First-principles data

O2 dissociation (O2* → 2 O*) on Ru(0001) with 2.9 preadsorbed PF3 per nm² (1.02 nm² cell) was studied in RPBE//rev-vdW-DF2 (remark: the saddle is mainly another motion than the bond's breaking), where its reverse activation barrier from the separately adsorbed products equals 3.64 eV.